First-principles data

At the r²SCAN level, the La2RhAl4Ge2(100) surface (I4/mmm, No. 139) (8.5 Å film) shows a density of states within about 0.2 eV of the Fermi level of 0.478 states/eV per atom.